Computed values

## (1 0 0)-oriented Mn2CuSn surface (space group Ama2), 6.4 Å film
LDA results
remark: doubtful: it includes the strain energy of another functional's geometry
surface energy per unit area: 1.50 J/m²

## L11 NiCu (space group R-3m), (11-20) surface, 8.6 Å film
PET-OMat-S (machine-learned potential) results
surface energy per unit area: 2.14 J/m²

## (0 0 1)-oriented face-centered cubic Au surface, 6.1 Å film
PBE+D3 results
remark: doubtful: it includes the strain energy of another functional's geometry
surface energy per unit area: 2.02 J/m²
experiment: Au (Fm-3m): mean surface energy = 1.4 J/m² (solid-vapor)

## (11-20)-oriented AlCu surface (space group P-6m2), 12.4 Å film
GGA-PBEsol results
surface energy per unit area: 1.28 J/m²